Calculated properties

| compound | space group | theory | result |
|---|---|---|---|
| Au11PtBa | C2/m, #12 | r2SCAN | electric field gradient V_zz at Pt 13.4 ×10²¹ V/m²; asymmetry parameter η of the Pt EFG tensor 0.69 |
| KEu2MoO6 | C2/m | r2SCAN | average QTAIM charge of K 0.85 e; average QTAIM charge of Eu 1.89 e; average QTAIM charge of Mo 2.72 e; average QTAIM charge of O -1.22 e |